formula & space group & system & theory & remark & result \\
\hline
gaseous PCl2(NiPr2) & - & name: dichloro(diisopropylamino)phosphine & binary-encounter-Bethe (BEB) theory on G0W0 levels//ωB97X-D3(BJ) & not checked against measurements & total electron-impact ionization cross section at 10 eV 0.174 Å²; total electron-impact ionization cross section at 12 eV 0.955 Å²; total electron-impact ionization cross section at 15 eV 4.04 Å²; total electron-impact ionization cross section at 20 eV 10.9 Å²; total electron-impact ionization cross section at 30 eV 20.8 Å²; total electron-impact ionization cross section at 50 eV 28.6 Å² \\
InGaZnO$_4$ (space group R3m) doped with 1.4×10²¹ cm⁻³ Sr on 11.1% of the Zn sites & - & crystalline, Ga and Zn in distinct layers, ordered neutral dopants, lattice constants fixed at pristine r2SCAN values, SOC neglected & TASK on r²SCAN geometries & not checked against measurements & dopant scattering strength for electrons 1.51 eV from the band edge at scattering vector 0.73 Å⁻¹, as rms matrix element times cell volume 29 eV Å³ \\
Si$_{30}$B$_8$O$_{72}$ model of borosilicate glass with four B for every 15 Si & - & one He atom, at one cell's bottleneck, in a ring of 8 Si and 8 O atoms, centred 2.14 Å from the nearest atom of the undisturbed glass, closest contact He to O 2.36 Å & PBE0-D3(BJ) on r²SCAN+rVV10 geometries & not checked against measurements; the glass is a bond-switching model & permeation barrier (highest point on the lowest-barrier path through the glass, relative to the free gas) 0.19 eV; bottleneck energy of the easiest diffusion path through the glass, relative to the most stable site 0.23 eV \\
a Si vacancy near the interface of HfO2/SiO2 on Si(001) & - & 1.7 Å into the Si from interface 1, the upper (001) face of Si against SiO2, at a site bonded to 4 Si & TASK & one site in one model; includes a wider rearrangement of the stack; the same calculation in HSE06 missed its lab check & ε(0/-1) − E$_{VBM}$, Si 0.47 eV \\
sinoite (Si$_2$N$_2$O) & - & complex of a N vacancy and C incorporated on the N sublattice, charge state +2 & DFT (r2SCAN) & - & q$_{Bader}$(N) for one atom 4.2 Å from the defect center -2.29 e; q$_{Bader}$(N) for one atom 5.7 Å from the defect center -2.31 e \\
amorphous In-Ga-Zn oxide (In:Ga:Zn = 2:1:3) & - & Zn atom (neighbours O at 1.98, 2.00, 2.17 and 2.18 Å; H at 1.67 Å; nearest metal Zn at 2.64 Å; 1.67 Å from the defect) at an O vacancy with one H 2.6 Å away (charge -1; as H on metal; the missing O was bonded to 3 In and 1 Zn; the metals nearest to the vacant site are In at 1.8 Å, Zn at 2.3 Å, In at 2.3 Å, In at 2.6 Å and Zn at 2.8 Å) & HSE06 ΔSCF on r²SCAN geometries & not checked against measurements; a learned potential made the glass; it may ionize in a larger cell; metals trap two of the electrons, and in HSE06 such forms are almost never as stable as charge +1; without the cell's charged background, about 0.2 eV higher per unit of positive charge & ΔE$_B$(Zn 2p) with respect to the pristine-film Zn average -0.13 eV \\
baddeleyite (ZrO$_2$) & - & complex of Y incorporated on the Zr sublattice and Ge incorporated on the Zr sublattice, charge 0, spin 1/2, about C1 symmetry, nucleus: O with 3 Zr at 2.05 to 2.17 Å, 2.74 Å from the atom with the most spin & DD-PBE0 on HSE06 geometries & a lower, rearranged state exists & ¹⁷O Fermi contact term -2.65 MHz; electron–nuclear dipolar coupling constant T for ¹⁷O (A∥ = A$_{iso}$ + 2T) -3.25 MHz; C$_Q$(¹⁷O) -0.60 MHz; atomic spin population (Voronoi partitioning) 0.018 electrons \\
clean w-ZnO(10-10) & - & etch step Cl2(g) → Cl (on 1 O and 1 Zn) + Cl (on 2 Zn), with the surface's Zn-O formed, and Zn-O parted (Cl2 breaking its Cl-Cl bond), 1.34 nm² surface cell & HSE06-D3(BJ)//r²SCAN+rVV10 & not checked against measurements; a lower path may exist & reaction barrier measured from the adsorbed initial state 0.09 eV; transition-state energy minus the sum of the isolated reactant energies -0.61 eV; reverse barrier 0.73 eV \\
scission of surface-bound Ti(CH$_3$)Cl$_2$ into surface-bound TiCl$_2$ and CH$_3$ on the Si/Ti termination of Ti$_5$Si$_3$(0001) & - & - & r²SCAN+rVV10//rev-vdW-DF2 & this method puts whole depositions too far uphill; run without spin, with rev-vdW-DF2's change with spin added; the program warned about an electronic state & ΔE$_r$ (each adsorbed species calculated separately) -0.61 eV \\
a-In$_2$O$_3$ & - & O atom (bonded to 3 In; 3.81 Å from the defect) at interstitial H (charge +1; as a hydroxyl; nearest metals In at 2.5 Å, In at 2.6 Å, In at 2.7 Å, In at 2.8 Å and In at 2.9 Å) & DFT (r2SCAN) & such values missed their lab check; a learned potential made the glass & ¹⁷O quadrupole coupling constant (C_Q) 4.31 MHz; quadrupole asymmetry parameter η 0.67 \\
2H-WSe$_2$ & - & complex of H at an interstitial site and Cl incorporated on the Se sublattice, 2H polytype, at the measured lattice, charge 0, Cs symmetry, local vibrational mode: the 2nd highest of 3, a bend or wag of H across its bonds to W and Cl & DFT (r2SCAN) & - & harmonic frequency shift on replacing the defect's hydrogen with deuterium -222.2 cm⁻¹; H/D wavenumber ratio in the harmonic approximation on deuteration of the defect 1.398 \\
Zn4SeS3 & P-43m & Si on Zn's site, an ordered alloy, with the pure elements as reservoirs & hybrid DFT (HSE06) & not checked against measurements & defect formation enthalpy with the Fermi energy at midgap 2.03 eV; favored charge state for the Fermi level at the gap center 2 e; formation energy E$_f$ of the defect with charge +2 for a Fermi level at the top of the valence band -1.00 eV; formation energy E$_f$ of the defect with charge 0 for a Fermi level at the top of the valence band 3.29 eV \\
O out-diffusion at the Si/Ti-terminated (131) face of C54-type TiSi$_2$ & - & axes a < b < c, the most weakly bound atom of an adsorbed layer of 9.5 O atoms/nm² (7 per cell), with the others left on the surface, from its most stable site 2.15 to 4.3 Å deep to that up to 2.15 Å deep & BEEF-vdW on rescaled rev-vdW-DF2 geometries & not checked against measurements; a lower route may have been missed; not the effective barrier, as the route passes a lower minimum that would trap the atom & E$_{TS}$ − E$_{IS}$ without zero-point energy 0.41 eV \\
3C-SiC & F-43m & Si on C's site, 3C polytype, charge +1, spin 1/2, about Cs symmetry, nucleus: C with 4 Si at 1.88 to 1.89 Å, 3.12 Å from the atom with the most spin & r²SCAN on HSE06 geometries & - & atomic spin population (Voronoi partitioning) 0.036 electrons \\
all-amorphous HfO$_2$-on-Al$_2$O$_3$ stack & - & O atom (bonded to 1 Al at 1.95 Å and 3 Hf at 2.15 to 2.25 Å; 4.5 Å from the defect's centre; 1.2 Å into the amorphous HfO2 from the interface) at interstitial H (charge -1; 3.5 Å into the amorphous HfO2 from the interface) in a stack & hybrid DFT (HSE06) & one small model of the interface; includes a wider rearrangement of the stack & ground-state IAO charge of O -0.82 e \\
anatase TiO$_2$:In,Ta (1 In and 1 Ta at Ti sites, 16-formula-unit cell) & - & lowest-energy config. found, stress σ = 0 & DFT-LDA & the same calculation in r2SCAN+rVV10 missed its lab check; the rutile cell can't hold a distortion that may lower it; these methods wrongly put other TiO2 phases below rutile & ΔE vs. rutile -11.5 meV per formula unit \\